{"formula": "amorphous-phase Al₂O₃, θ(F) = 7.2 nm⁻²", "case": "ligand transfer F* + AlCl(CH3)2 → CH3* + AlFCl(CH3), which hands CH3 to a top Al atom (originally bonded to 2 O and 2 F), A = 1.11 nm² per surface cell", "xc": "transition-state theory on ωB97M-V//r2SCAN+rVV10", "remark": "r2SCAN+rVV10 missed its lab check on barriers; a higher saddle may lie on the way; one patch of a glass that a learned potential made; the products lie above the transition state; the surface is metastable, as it has a lower form", "lg(k/s⁻¹) at 150 °C, reactant already adsorbed": 0.7, "lg(k/s⁻¹) at 250 °C, reactant already adsorbed": 2.9, "lg(k/s⁻¹) at 350 °C, reactant already adsorbed": 4.5}
{"formula": "AlN(101̄0) with NH₂ on every surface Al and H on every surface N, one per atom", "case": "reaction N-AlMe2* + NH3 + NH3 → N-AlMe(NH2)* + CH4 + NH3 (co-reactant's ligand exchange; following N-H* + AlMe3 → N-AlMe2* + CH4; the grafted Al is bonded to one N and one NH2 of the surface), lateral cell area of 0.93 nm²", "xc": "transition-state theory on r2SCAN+rVV10", "remark": "this method missed its lab check on barriers; a higher saddle may lie on the way", "common logarithm of the rate constant in s⁻¹ for the adsorbed reactant to cross the barrier at 100 °C": -14.1, "common logarithm of the rate constant in s⁻¹ for the adsorbed reactant to cross the barrier at 200 °C": -8.8, "common logarithm of the rate constant in s⁻¹ for the adsorbed reactant to cross the barrier at 300 °C": -5.4, "common logarithm of the rate constant in s⁻¹ for the adsorbed reactant to cross the barrier at 400 °C": -3.0}